compound	system	method	incipient H–I bond distance [Å]	Mayer bond order (MBO) of the H–I bond being formed
TS of the protolysis Hf(OH)$_{3}$I(g) + H$_{2}$O(g) → Hf(OH)$_{4}$(g) + HI(g)	singlet path	ωB97X-D3(BJ)	1.71	0.78
the transition state of the gas-phase silylation CuI + SiHCl3 → Cu(SiCl3) + HI	singlet path	ωB97X-D3(BJ)	2.23	0.24